Q: What does r2SCAN on r2SCAN+rVV10 geometries give for a surface Ta atom (bonded to 5 N, and to Ge of the adsorbate; 0.6 Å below the adsorbate-free surface's top heavy atom) beside reacted GeCl4 (split into Cl2Ge (on Ta) and 2 × Cl (on Ta)) on clean, distorted cubic TaN(100) surface (surface concentration Γ = 0.65 nm⁻²) (remark: the thin slab distorts; the surface is metastable, as it has a lower form; other products may be lower)?
A: The Bader charge of Ta (ground state) is 1.72 e and the Bader charge of Ta (with the core hole, counting its charge) is 1.18 e.

Q: What does HSE06 on r2SCAN geometries give for an In atom (bonded to 6 O; 3.71 Å from the defect) at an O vacancy (charge +2; the missing O was bonded to 2 Ga and 2 Zn; nearest metals Ga at 1.9 Å, Zn at 2.4 Å, Ga at 2.4 Å, Zn at 2.5 Å and Zn at 3.6 Å) in amorphous In-Ga-Zn oxide (In:Ga:Zn = 2:1:3) (remark: such values missed their lab check, which had only other elements; a learned potential made the glass; includes a lasting rearrangement of the glass)?
A: The quadrupole coupling C_Q of ¹¹⁵In is -198 MHz.

Q: What does r2SCAN+rVV10 give for an unsupported (110) thin film of fluorite-structured CeO2 (Fm-3m) with 8 cation layers (2 NH3(ads) per side per cell, cell area 42 Å²) (remark: the same calculation in HSE06 missed its lab check; sensitive to the arrangement of H; the k-mesh can miss a band edge)?
A: The ionisation energy (from the bulk band edge, mean of both faces) is 4.46 eV.

Q: What does HSE06 (relaxed in HSE06) give for a-InGaZnO (In:Ga:Zn = 2:1:2) with one O atom replaced by Cl (O position, pre-defect bond distances (Å): 1.94 (Ga), 1.98 (Zn), 1.99 (Zn), 2.22 (In)) (remark: a learned potential made the glass; not checked against measurements; one site in one model)?
A: The Fermi level, counted upwards from the conduction band minimum, at which the ion takes two electrons and parts into a neutral O vacancy and a distant ion (charge +1) is 0.83 eV.

Task: estimate the HSE result for the C_O-Si_Hf associate in monoclinic HfO2 (P2_1/c) (O site surrounded by 4 Hf atoms averaging 2.20 Å away, m_tot(q = -1) = 1 μB, m_tot(q = -2) = 0 μB) (remark: one charge is never the lowest (negative U); the host also self-traps holes; such barriers missed their lab check, and real ones can be far lower).
Answer: Marcus capture barrier (hole capture at charge -2) 1.22 eV

Q: What does optB88-vdW//rev-vdW-DF2 give for SiH3Cl adsorbed on Si-terminated MnP-type RhSi(011) (axes b < a < c) precovered with 15.2 F per nm² (1.58 nm² cell) (remark: the same calculation in rev-vdW-DF2 missed its lab check on clean surfaces; the surface itself rearranges; the layer rearranges into a lower form than its reference; an adsorbed state may be short-lived; the layer has a lower arrangement that the search missed; may include a further rebuilding of the surface; the layer is metastable)?
A: The adsorption energy (negative if bound) is -0.37 eV.

Q: What does r2SCAN+rVV10//rev-vdW-DF2 give for the reaction Si3H8* → SiH3SiH2SiH2* + H* on Si-terminated IrSi(011) (axes b < a < c) precovered with 8.9 Cl per nm² (periodic surface cell of 1.57 square nanometres) (remark: not checked against measurements)?
A: The reaction energy (each species adsorbed separately) is -1.78 eV.

Task: estimate the r²SCAN result for a Ga atom (bonded to 4 O; 3.23 Å from the defect) at interstitial H (charge +1; as a hydroxyl; nearest metals Zn at 2.5 Å, Ga at 2.5 Å, Ga at 2.6 Å, Zn at 2.6 Å and Ga at 2.7 Å) in non-crystalline In–Ga–Zn oxide with [In]:[Ga]:[Zn] = 1:4:1 (remark: not checked against measurements; a learned potential made the glass; without the cell's charged background, about 0.2 eV higher per unit of positive charge; with the core hole its sign may differ).
Answer: initial-state Ga 1s binding-energy shift (relative to its element's mean in the defect-free film) -0.58 eV and initial-state Ga 1s binding-energy shift (relative to the same atom without the defect) -0.08 eV

Task: estimate the r²SCAN result for amorphous indium hafnium zinc oxide (In:Hf:Zn = 3:1:2 in atomic ratio) with interstitial hydrogen (in charge state -1, bonded as H–O(In)2(Hf) with O–In 2.15, 2.20 Å and O–Hf 2.33 Å, next O 1.72 Å from H) (remark: a learned potential made the glass; this method's wavenumbers just missed their lab check).
Answer: harmonic O-H stretch wavenumber 3142 cm-1, O-H bond length 0.992 Å and Bader charge of H 0.61 e

Task: estimate the PBE0-D3(BJ)/SMD//B3LYP-D4 result for the aqueous cleavage of the Ta-O bond of TaO(OH)2-OTaO(OH)2 (a cluster model of Ta2O5) by HF (no further explicit waters, etchant at 1 mol/L, a path on which the metal first binds the new group) (remark: this method missed its lab check; the metal has fewer neighbors than in many solids, so may react far more easily than its film; the metal may hold too few waters; ωB97M-V's barriers on metals are below measured ones; forms with a further bridge, which can be much lower, were left out).
Answer: Gibbs energy barrier at 25 °C (largest rise from the reactants or any minimum reached first) 63.2 kJ/mol and log10 of the Eyring rate per bond in s⁻¹ (25 °C, 1 mol/L of etchant) 1.7

Q: What does LC-ωPBE-D3(BJ)/SMD//B3LYP-D4 give for the aqueous cleavage of the Al-O bond of [Al(OH)3-OSi(OH)3]⁻ (a cluster model of a silicate of Al) by H2O2 (keeping its O-O bond) (pathway with the entering group first bound to the metal, at 1 M etchant with 3 more explicit waters) (remark: this method missed its lab check; the change with temperature is unreliable; the metal has fewer neighbors than in many solids, so may react far more easily than its film; the metal may hold too few waters; ωB97M-V's barriers on metals are below measured ones; forms with a further bridge, which can be much lower, were left out)?
A: The log10 of the Eyring rate per bond in s⁻¹ (80 °C, 1 mol/L of etchant) is 0.4.

Task: estimate the r2SCAN+rVV10 result for the reaction NH2(g) + H* → NH3(g) (abstraction by a radical) at a surface C atom on SiC (4H polytype, (000-1) face, H-covered) (computational cell spanning 0.98 nm^2).
Answer: N-H distance at the transition state (a bond that the reaction forms) 1.42 Å, C-H distance at the transition state (a bond that the reaction breaks) 1.23 Å and lower bound on the transition state's imaginary frequency 777 cm-1

Q: What does r2SCAN+rVV10 give for a Cl atom (bonded to Al of the surface) of reacted SiMe3Cl (split into C3H9Si (on O) and Cl (on Al)) on bare a-Al2O3 (surface concentration Γ = 0.90 nm⁻²) (remark: one small patch, and a learned potential made the glass; other products may be lower)?
A: The bond length Cl-Al (to the surface) is 2.14 Å and the height above the adsorbate-free surface's top heavy atom is 1.7 Å.

Q: What does PW6B95-D3(BJ)//ωB97X-D3(BJ) give for the vapor-phase ligand metathesis of SnH2(CH3)2 with AlH3 giving SnH3(CH3) and AlH2(CH3) (remark: not checked against measurements)?
A: The reaction enthalpy at 298 K is -22.2 kJ/mol.

Q: What does optB88-vdW//rev-vdW-DF2 give for the reaction PtCl2(CO)2* → PtCl2(CO)* + CO* on Si-terminated PtSi(011) (axes b < a < c) precovered with 17.7 Pt per nm² (1.58 nm² cell) (remark: the same calculation in rev-vdW-DF2 missed its lab check on clean surfaces' barriers; the surface itself rearranges)?
A: The energy of the transition state relative to the gas-phase reactant is -2.77 eV.

Task: estimate the harmonic transition-state theory on r2SCAN+rVV10//rev-vdW-DF2 result for the reaction Ru(CH2CHCH2)2(cod)* → Ru(cyclo[CCH2CH2CHCHCH2CH2CH])(CH2CHCH2)2* + H* on Ru(0001) precovered with 7.5 O per nm² (1.59 nm² cell, cod: 1,5-cyclooctadiene) (remark: the same calculation in rev-vdW-DF2 missed its lab check on clean surfaces' barriers; the barrier may be too high, as the path starts above the reactants' lowest state; may be too fast, as any rise to the separated fragments isn't counted).
Answer: log10 of the forward rate constant in s⁻¹ (200 °C) -0.9, log10 of the forward rate constant in s⁻¹ (300 °C) 1.4 and log10 of the forward rate constant in s⁻¹ (400 °C) 3.1